{"compound": "InGaZnO4 (amorphous, quench rate = 3 K/ps)", "system": "O atom (bonded to 1 Ga and 2 Zn; to 1 Ga and 3 Zn without the defect; 1.93 Å from the defect) at interstitial H (charge +1; as a hydroxyl; nearest metals In at 2.6 Å, Zn at 2.6 Å, In at 2.6 Å, Ga at 2.7 Å and Zn at 2.9 Å)", "method": "r²SCAN", "remark": "such values missed their lab check; a learned potential made the glass; includes a lasting rearrangement of the glass", "quadrupole coupling C_Q of ¹⁷O [MHz]": 4.15, "field-gradient asymmetry η": 0.69}